First-principles data

a Zr$_{2}$TiSi$_{2}$(100) slab (No. 127) (film thickness 13.6 Å) was studied in LDA, where its density of states within about 0.2 eV of the Fermi level equals 1.105 states/eV per atom.